Calculated properties

Calculations on a free-standing HfO2 slab (parent phase: tetragonal P42/nmc, orientation: (112), cation layers: 8) (indices for (a, b, c) = (3.6, 3.6, 5.2) Å, 1 NH3(ads) per 36 Å² on each side) with r2SCAN+rVV10 (remark: the same calculation in HSE06 missed its lab check; it may have no barrier to the lower form; sensitive to the arrangement of H; only metastable; the k-mesh can miss a band edge) yield a depth of the bulk valence band maximum below the higher of the two surface vacuum levels of 7.47 eV and an ionization energy (IE) from the bulk VBM to the lower of the two faces' vacuum levels of 7.39 eV.
With r2SCAN+rVV10, we obtain for a freestanding ZrO2 membrane with (001) faces and 6 cation layers, derived from the polar oIII polymorph (Pca2_1) (polar axis along c, 1×2 supercell, positive face with 2 added OH⁻ and negative face with 2 added H⁺, 1 substitutional La on Zr and 1 substitutional F on O per 53 Å² cell, dopants in the outermost cation plane on the negative side) (remark: not checked against measurements; sensitive to the arrangement of H; the k-mesh can miss a band edge) an ionization energy (IE) of the surface toward which the polarization points of 6.74 eV, a VBM depth below the vacuum level of the negative polar face of 5.94 eV, a P+ surface electron affinity of 2.66 eV, an electron affinity E_vac − EC on the side with negative bound polarization charge of 1.86 eV and a calculated band gap Eg (counting any surface states) of 4.09 eV.